| formula | system | theory | remark | charge-state transition level (−/2−) referenced to the VBM [eV] | rate of change with pressure of ET − EV for the (-1/-2) level [meV/GPa] | pressure coefficient of EC − ε(-1/-2) [meV/GPa] |
|---|---|---|---|---|---|---|
| baddeleyite-type HfO2 | substitutional Ba on the Hf site complexed with substitutional Ta on the Hf site (BaHf–TaHf), in its lowest form at each charge | HSE06 | not checked against measurements | 4.99 | 4 | -3 |